Calculated properties

gas-phase formation of Sc(OH)2Br and HBr from Sc(OH)Br2 and H2O by protonolysis; PW6B95-D3(BJ)//ωB97X-D3(BJ) (remark: the same calculation in ωB97M-V missed its lab check on transition metals' reaction enthalpies); H(products) − H(reactants) at 298 K 37.6 kJ mol⁻¹
gas-phase formation of WO(CH3O)4 and HCl from WO(CH3O)3Cl and CH3OH by protonolysis; PBE0-D3(BJ)//ωB97X-D3(BJ) (remark: the same calculation in ωB97M-V missed its lab check on transition metals' reaction enthalpies); H(products) − H(reactants) at 298 K 26.6 kJ mol⁻¹
gas-phase formation of WF4I2 and HF from WF5I and HI by protonolysis; ωB97M-V//ωB97X-D3(BJ) (remark: this method missed its lab check on transition metals' reaction enthalpies); H(products) − H(reactants) at 298 K 48.8 kJ mol⁻¹; Gibbs free energy of the products relative to the reactants at 100 °C and 1 bar 53.7 kJ mol⁻¹; Gibbs free energy of the products relative to the reactants at 200 °C and 1 bar 55.4 kJ mol⁻¹; Gibbs free energy of the products relative to the reactants at 300 °C and 1 bar 57.0 kJ mol⁻¹; Gibbs free energy of the products relative to the reactants at 400 °C and 1 bar 58.7 kJ mol⁻¹
exchange reaction Ti(CH3)3Br(g) + Al(CH3)3(g) → Ti(CH3)4(g) + Al(CH3)2Br(g); PBE0-D3(BJ)//ωB97X-D3(BJ) (remark: not checked against measurements); H(products) − H(reactants) at 298 K 31.4 kJ mol⁻¹
gas-phase reaction Mo(MeCp)(CO)(NO) + SiH(OSiH3)3 → MoH(Si(OSiH3)3)(MeCp)(CO)(NO), second reactant: a molecular model of a hydride; surface modeled: silica; r²SCAN-D4//ωB97X-D3(BJ) (remark: not checked against measurements; the bond is only partly broken in the product); H(products) − H(reactants) at 298 K -166.9 kJ mol⁻¹
the gas-phase ligand exchange Mo(CH3)Cl3 + Al(CH3)3 → Mo(CH3)2Cl2 + Al(CH3)2Cl; PW6B95-D3(BJ)//ωB97X-D3(BJ) (remark: not checked against measurements); H(products) − H(reactants) at 298 K -39.7 kJ mol⁻¹
the gas-phase protolysis NbH3Cp2 + HCOOH → NbH3(HCOO)Cp + CpH; ωB97M-V//ωB97X-D3(BJ) (remark: this method missed its lab check on transition metals' reaction enthalpies); H(products) − H(reactants) at 298 K 93.1 kJ mol⁻¹; Gibbs free energy of the products relative to the reactants at 100 °C and 1 bar 80.6 kJ mol⁻¹; Gibbs free energy of the products relative to the reactants at 200 °C and 1 bar 77.5 kJ mol⁻¹; Gibbs free energy of the products relative to the reactants at 300 °C and 1 bar 74.3 kJ mol⁻¹; Gibbs free energy of the products relative to the reactants at 400 °C and 1 bar 71.2 kJ mol⁻¹
the gas-phase ligand exchange In(CH3)3 + SiF4 → In(CH3)2F + SiF3CH3; CCSD(T)//ωB97X-D3(BJ) (remark: not checked against measurements); H(products) − H(reactants) at 298 K 21.2 kJ mol⁻¹
the gas-phase abstraction Si(CH3)3(N(CH3)2) + Br → Si(CH3)3(N(CH2)(CH3)) + HBr; PBE0-D3(BJ)//ωB97X-D3(BJ); H(products) − H(reactants) at 298 K 7.0 kJ mol⁻¹
exchange reaction Ti(CH3)Cl3(g) + Zn(C2H5)2(g) → Ti(C2H5)Cl3(g) + Zn(C2H5)(CH3)(g); r²SCAN-D4//ωB97X-D3(BJ) (remark: not checked against measurements); H(products) − H(reactants) at 298 K -16.4 kJ mol⁻¹
gas-phase protolysis Cu(P(CH3)3)(acac) + CH3OH → Cu(P(CH3)3)(CH3O) + Hacac, Hacac: acetylacetone (enol), acac: acetylacetonate; PBE0-D3(BJ)//ωB97X-D3(BJ) (remark: the same calculation in ωB97M-V missed its lab check on transition metals' reaction enthalpies); H(products) − H(reactants) at 298 K 78.7 kJ mol⁻¹
gas-phase reaction between SiBr4 and GeH3 yielding SiBr3 and GeH3Br by abstraction; ωB97M-V//ωB97X-D3(BJ); H(products) − H(reactants) at 298 K 25.3 kJ mol⁻¹; Gibbs free energy of the products relative to the reactants at 100 °C and 1 bar 16.0 kJ mol⁻¹; Gibbs free energy of the products relative to the reactants at 200 °C and 1 bar 13.3 kJ mol⁻¹; Gibbs free energy of the products relative to the reactants at 300 °C and 1 bar 10.6 kJ mol⁻¹; Gibbs free energy of the products relative to the reactants at 400 °C and 1 bar 7.9 kJ mol⁻¹
gas-phase oxidative addition Pt(CH3)2(cod) + H2S → PtH(CH3)2(cod)(SH), cod: 1,5-cyclooctadiene; ωB97M-V//ωB97X-D3(BJ) (remark: this method missed its lab check on transition metals' reaction enthalpies; the path may end in a higher isomer of the product); H(products) − H(reactants) at 298 K 25.6 kJ mol⁻¹; Gibbs free energy of the products relative to the reactants at 100 °C and 1 bar 84.0 kJ mol⁻¹; Gibbs free energy of the products relative to the reactants at 200 °C and 1 bar 99.8 kJ mol⁻¹; Gibbs free energy of the products relative to the reactants at 300 °C and 1 bar 115.4 kJ mol⁻¹; Gibbs free energy of the products relative to the reactants at 400 °C and 1 bar 130.8 kJ mol⁻¹
gas-phase insertion reaction of SiF2 with RhCl3 giving Rh(SiClF2)Cl2; PBE0-D3(BJ)//ωB97X-D3(BJ) (remark: the same calculation in ωB97M-V missed its lab check on transition metals' reaction enthalpies; a ground state's spin is unsure); H(products) − H(reactants) at 298 K -327.4 kJ mol⁻¹
gas-phase reaction CH2CCHNCH2 → CH2NCHCCH + H; r²SCAN+rVV10//PBE0-D3(BJ) (remark: not checked against measurements); 298 K enthalpy of reaction 334.2 kJ mol⁻¹
the gas-phase insertion ReCl5 + SiH2 → Re(SiH2Cl)Cl4; PW6B95-D3(BJ)//ωB97X-D3(BJ) (remark: the same calculation in ωB97M-V missed its lab check on transition metals' reaction enthalpies; strong spin-orbit coupling is left out; the bond is only partly broken in the product); H(products) − H(reactants) at 298 K -290.6 kJ mol⁻¹